Simulation summary

[PBEsol] Al2CaO6Ti (P4/mmm): average electron effective mass = 0.85 mₑ
[mBJ] InO7ScSi2 (C2): average electron effective mass = 0.81 mₑ
[PBEsol] ordered In1.5Ga0.5O3 (R3), +2% biaxial strain in the (0001) plane, other dimensions held: average electron effective mass = 0.14 mₑ
[PBEsol] silver tellurite (C2/m), -1% uniaxial strain along [100]: average electron effective mass = 1.05 mₑ
[PBE] vacancy-ordered double perovskite cesium hexachlorotitanate, at 6 GPa: average electron effective mass = 2.07 mₑ
[LDA] In3S2SbSe4 (Cm) (remark: doubtful): average electron effective mass = 0.11 mₑ
[GLLB-SC] Na2O4Os (P-62m): average electron effective mass = 8.55 mₑ
[PBEsol] SnSiC2 (P3m1), +2.4% biaxial strain in the (0001) plane: average electron effective mass = 0.37 mₑ
[PBEsol+D3(BJ)] Cs2ClBr (P4/mmm): average electron effective mass = 0.51 mₑ
[r2SCAN] AlCdInO4 (R3m): average electron effective mass = 0.26 mₑ
[PBE] Zn2Ga3AlO8 (R-3m), +1.5% biaxial strain in the (0001) plane, other dimensions held: average electron effective mass = 0.25 mₑ
[PBEsol] tetragonal stannous fluoride: average electron effective mass = 0.66 mₑ
[r2SCAN] ordered Na0.5Li0.5O (P3m1): average electron effective mass = 0.77 mₑ
[PBE] ClKO3 (Pnma), +6.75% shear strain between [001] and [100]: average electron effective mass = 3.93 mₑ
[PBEsol] Ge2N4Si (Cc), +1.2% shear strain between [100] and [010]: average electron effective mass = 0.30 mₑ
[PBE] cadmium selenate (Cmcm), +1.5% uniaxial strain along [100]: average electron effective mass = 0.36 mₑ